hexagonal MgTi6Al (space group P-6m2) / r2SCAN meta-GGA / crystal density: 4.05 g/cc / atomization energy per atom: 4.24 eV per atom / electronic DOS g(EF): 0.90 per eV per atom